The reaction [C4H7O2]* + MoCl5 → Cl* + [C4H7O2]MoCl4* at a full inhibitor layer of butanoic acid (bound by nPrCOOH + OH* → C4H7O2* + H2O; 4.5 per nm²) on amorphous Al2O3 with 7.2×10¹⁴ OH/cm² (in-plane cell area 1.11 nm², pressure of the gas 10 Pa) was studied in transition-state theory on HSE06-D3(BJ)//r²SCAN+rVV10 (remark: not checked against measurements; from a constrained structure, not a true saddle; in the adsorbed product the ligand only bridges to the surface; one patch of a glass that a learned potential made; the constraint may raise the top; the slab has a lower form; with estimated vibrations), where its log10 of the back-reaction rate constant in s⁻¹ at 400 °C equals 5.1.
Within scalar-relativistic r²SCAN, an isolated system of one neutral helium atom and one neutral barium atom (lowest-energy electronic solution found, interaction potential in units of the bare nucleus–nucleus Coulomb energy) (remark: not checked against measurements) is found to have a ratio of the interatomic potential to the unscreened nuclear Coulomb repulsion at 3.75 Å of 0.000198 and a ratio of the interatomic potential to the unscreened nuclear Coulomb repulsion at 4 Å of 0.000198.
Within a collision-limit estimate on r²SCAN-D4//PBE0-D3(BJ) with Lindemann falloff, the gas-phase reaction MoH2(EtCp)2 → MoH2(EtCp) + EtCp (remark: not checked against measurements; a ground state's spin is unsure; the products need a change of spin) is found to have an upper-limit log10 k (k in s⁻¹) at 300 °C with 100 Pa of N2 as bath gas of -18.6.
Within HISS, an O dangling bond (backed by two Al) near the interface of amorphous Al2O3 on monolayer MoS2 (1.7 Å into the amorphous Al2O3 from interface 1) (remark: one site in one model; the glass itself may hold the carrier; the same calculation in HSE06 missed its lab check) is found to have a thermodynamic charge transition level ε(0/-1) relative to the valence band maximum of monolayer MoS2 of 0.28 eV.
Within r²SCAN ΔSCF on r²SCAN+rVV10 geometries, a C atom (bonded to H, 2 C and Co; one of 2 alike) of intact adsorbed CoCp(CO)2 on clean NiSi(010) surface (indexed in Pnma with b as the shortest axis) (areal coverage of 0.89 per square nanometer) (remark: not checked against measurements; the thin slab distorts; the surface is metastable, as it has a lower form; partly dissociated, with a bond stretched by over 18%; a bond of the surface opens) is found to have a core-level C 1s binding-energy shift (relative to C bonded to H, 2 C and Co in gaseous CoCp(CO)2, after adding the adsorbate-free surface's work function) of -2.13 eV, an initial-state part of the C 1s shift (relative to C bonded to H, 2 C and Co in gaseous CoCp(CO)2, after adding the adsorbate-free surface's work function) of 0.41 eV and a final-state (screening) part of the C 1s shift (relative to C bonded to H, 2 C and Co in gaseous CoCp(CO)2, after adding the adsorbate-free surface's work function) of -2.54 eV.
Within r²SCAN ΔSCF, an In atom (neighbours O at 2.06, 2.14, 2.22 and 2.28 Å; H at 1.77 Å; nearest metal Zn at 3.04 Å; 1.77 Å from the defect) at an O vacancy holding two H (charge 0; as two H on metals; the missing O was bonded to 3 In and 1 Zn; nearest metals In at 2.1 Å, Zn at 2.1 Å, In at 2.2 Å, In at 2.6 Å and Zn at 2.9 Å) in amorphous In-Zn-O with In:Zn = 1:3 (remark: not checked against measurements; a learned potential made the glass) is found to have an In 3d chemical shift in binding energy, referenced to the average of all In sites in the defect-free film of 0.13 eV.
Within rev-vdW-DF2//r²SCAN+rVV10, the etch step (*O)SiF3 + PF5(g) → *OPF4 + SiF4(g) (PF5 breaking the last Si-O back bond; once the site has reacted with 2 HF) on amorphous SiO2 with a surface OH concentration of 4.1 × 10¹⁴ cm⁻² (reacting Si initially has nearest neighbors F at 1.56, 1.57 and 1.57 Å and O at 1.60 Å and loses its bond to the one at 1.60 Å, 1.45 nm² cell) (remark: r2SCAN+rVV10 missed its lab check on barriers; one patch of a glass that a learned potential made; one site of one small amorphous model; the surface is metastable, as it has a lower form) is found to have a barrier height ΔE‡ above the adsorbed pre-reaction complex of 1.29 eV, an ETS (relative to separated reactants) of 0.95 eV, a reverse barrier from the adsorbed products of 1.07 eV and an overall barrier height (greatest energy of any state above any preceding one, desorption steps included) of 1.29 eV.
Within r²SCAN-D4//ωB97X-D3(BJ), the gas-phase dissociation BH3(OMe2) → BH2(OMe2) + H (remark: not checked against measurements) is found to have a BDE at 0 K of 4.14 eV.
Within DD-r²SCAN, B on Si's site in 4H-SiC (P63mc) (in its lowest form at each charge) (remark: not checked against measurements) is found to have a relaxation volume ΔV_rel of the -1 charge state, Fermi energy at the valence band edge of -6.0 Å3, a relaxation volume in charge state -1 with the Fermi level at the conduction band minimum of -6.5 Å3, a dΔE_f/dε for (001) in-plane biaxial strain (positive in tension), q = -1, εF = 0 at the VBM of 197 meV/% and a dE_f/dε (uniaxial stress ∥ [100], tensile ε > 0, q = -1, EF = E_VBM) of 79 meV/%.
Within r2SCAN, O segregated to the coincidence interface between Cu(001) and TiN(001) (on the most loosely packed Cu site, 0.83 nm²/solute, 13:9 matched surface cells, rotated 33.7°, TiN strained by 1.5%/1.5%) (remark: not checked against measurements; an idealized interface, with no sites tried inside the TiN; the solute relaxes over 1 Å off that site) is found to have a solute segregation energy, referenced to an interstitial site in bulk Cu (negative values favour segregation) of -1.45 eV.
Within HSE06, Hf on Ga's site in InGaZnO4 (P2/m) (with its cations ordered, in its lowest form at each charge) (remark: not checked against measurements) is found to have a relaxation volume ΔV_rel of the +1 charge state, Fermi energy at the valence band edge of 11.4 Å3, a relaxation volume in charge state +1 with the Fermi level at the conduction band minimum of 15.1 Å3, a dΔE_f/dε for (001) in-plane biaxial strain (positive in tension), q = +1, εF = 0 at the VBM of 44 meV/% and a dE_f/dε (uniaxial stress ∥ [100], tensile ε > 0, q = +1, EF = E_VBM) of 15 meV/%.
Within HSE06 on r²SCAN geometries, an O atom (bonded to 2 In and 2 Zn; 3.17 Å from the defect) at an O vacancy (charge 0; the missing O was bonded to 4 In; nearest metals In at 1.9 Å, In at 2.0 Å, In at 2.6 Å, In at 2.6 Å and In at 3.6 Å) in amorphous indium gallium zinc oxide with an atomic ratio of In:Ga:Zn = 3:1:1 (remark: such values missed their lab check; a learned potential made the glass) is found to have a NQCC C_Q for ¹⁷O of -2.87 MHz.
Within ωB97X-D3(BJ), gaseous BF3(py)⁻ (doublet, anion of: trifluoro(pyridine)boron) is found to have a distance from central B to ligand F of 1.410 Å, a distance between B and N of 1.556 Å, a minimum F-B-F angle of 109 °, a largest F–B–F bond angle of 111 °, a narrowest F–B–N angle of 109 ° and a largest F–B–N bond angle of 110 °.
Within HSE06 on r²SCAN+rVV10 geometries, antipolar o-Hf0.5Zr0.5O2 (Pbca) containing 3.12% La and 3.12% Sc on a cation basis plus compensating V_O on 1.56% of the O sublattice (fully relaxed Hf15Zr15LaScO63 supercell, one special quasi-random structure) (remark: not checked against measurements) is found to have an energy referenced to the polar Pca21 structure of -9.7 meV per formula unit.
the fcc Ir Σ99 [1-10](557) symmetric tilt grain boundary was studied in r2SCAN (remark: not checked against measurements; a lower structure may exist), where its ideal work of separation equals 4.07 J/m².
SiIOH(ads) → OH(ads) + SiI(ads) on hexagonal MoSi2(10-11) (Si termination) was studied in RPBE//rev-vdW-DF2, where its activation energy (Ea) relative to the adsorbed reactant state equals 0.15 eV.
Within LDA, perovskite SrHfO3 with 4 Sr replaced by Ba in a supercell of 8 formula units (one quasi-random cell, stress-free, space group Pmm2, pseudocubic axes a ≤ b ≤ c, single domain at 0 K and fixed strain) (remark: the same calculation in r2SCAN+rVV10 missed its lab check; a very soft mode makes the permittivity uncertain along one axis) is found to have an average static dielectric constant of 38.5, a static relative permittivity along the a axis of 43.9, a static permittivity εb of 37.9 and a c-axis static dielectric constant of 33.9.
The reaction [C4H10O3P]H* + Hf(NMe2)4 → [C4H10O3P]Hf(NMe2)3* + HNMe2 (Hf(NMe2)4 = tetrakis(dimethylamido)hafnium) at a full inhibitor layer of butylphosphonic acid (bound by BuPO3H2 + OH* → PC4H10O3* + H2O; 3.3 per nm²) on amorphous HfO2 with 6.7×10¹⁴ OH/cm² (in-plane cell area 1.19 nm², pressure of the gas 10 Pa) was studied in transition-state theory on HSE06-D3(BJ)//r²SCAN+rVV10 (remark: not checked against measurements; from a constrained structure, not a true saddle; one patch of a glass that a learned potential made; the top may be a constrained point on the way into the layer; with estimated vibrations), where its Arrhenius parameter Ea for the rate constant from the adsorbed state at 250 °C equals 0.41 eV, its base-10 logarithm of the unimolecular rate constant from the adsorbed state in s⁻¹ at 250 °C equals 3.5, its log10 of the back-reaction rate constant in s⁻¹ at 250 °C equals 5.5 and its base-10 logarithm of the reactive sticking coefficient, 250 °C equals -9.0.
Within r2SCAN, a Ga atom (bonded to 5 O; to 6 O without the defect; 2.37 Å from the defect) at an O vacancy (charge 0; the missing O was bonded to 2 In and 2 Ga; nearest metals In at 1.9 Å, Ga at 2.2 Å, In at 2.3 Å, Ga at 2.4 Å and In at 2.9 Å) in amorphous In-Ga-Zn oxide (In:Ga:Zn = 3:2:1) (remark: such values missed their lab check; a learned potential made the glass) is found to have a ⁷¹Ga quadrupole coupling C_Q (eQV_zz/h) of -7.4 MHz and an EFG asymmetry parameter η of 0.14.
the gas-phase reaction Ru(C2H5)Cp(CO)2 + Si(NH2)4 → Ru(NHSi(NH2)3)(C2H5)(CO)2 + CpH (second reactant: a molecular model of an amino group; surface modeled: silicon nitride) was studied in ωB97X-D3(BJ) (ωB97X-V for some structures) (remark: the new group bends back onto the metal, which a surface may not allow), where its molar reaction entropy ΔrS at T = 298 K and p = 1 bar equals 9.9 J/(mol K) and its ΔZPE of reaction equals -3.6 kJ mol⁻¹.
Within PBEsol + dilute-defect thermodynamics, a vacancy on the Al sublattice in PtAl2 (#225) (remark: the same calculation in r2SCAN missed its lab check on diffusion in compounds) is found to have an effective formation energy at 300 °C in the stoichiometric crystal of 2.18 eV, an effective formation energy at 300 °C with 0.2 at.% excess Al of 2.54 eV and an effective formation energy at 300 °C with 0.2 at.% excess Pt of 2.00 eV.
Within transition-state theory on r²SCAN+rVV10, the reaction HfCp(NMe2)3 → C11H22HfN3* + H* (by C-H scission; HfCp(NMe2)3 = (cyclopentadienyl)tris(dimethylamido)hafnium) at a full inhibitor layer of hexafluoroacetylacetone (enol) (bound by Hhfac → C5HO2F6* + ½ H2; 2.5 per nm²) on bare Ru(0001) (1.57 nm² cell, gas at 10 Pa) (remark: not checked against measurements; an unconfirmed saddle; the inhibitors move aside, over an unknown barrier; with estimated vibrations) is found to have an Arrhenius parameter Ea for the rate constant from the adsorbed state at 250 °C of 0.47 eV, a log₁₀ of the Arrhenius prefactor for the surface reaction starting from the adsorbed state, in s⁻¹, at 250 °C of 8.4, a base-10 logarithm of the unimolecular rate constant from the adsorbed state in s⁻¹ at 250 °C of 3.8 and a base-10 logarithm of the reactive sticking coefficient, 250 °C of -8.3.
An O interstitial defect in GaN (defect charge q = 0, n_def = 1 × 10^20 cm^-3, orientation-averaged) was studied in r²SCAN + T-matrix and Boltzmann transport (remark: this method missed its lab check; rough, as an atom is too loosely held to be harmonic), where its drop in κ_lat at T = 300 K equals 59 % and its Δ(1/κ) at 300 K equals 6.0 m K/kW.
Within r²SCAN+rVV10 with HSE06 band edges + a polaron self-interaction correction, a Pb-for-B substitution in h-BN (#194) (dopant-favourable growth limit, (Δμ_Pb, Δμ_B) = (0, -1.77) eV with respect to the elements) (remark: not converged with the cell's size; not checked against measurements) is found to have a defect formation energy at the valence band maximum (q = 0) of 6.99 eV.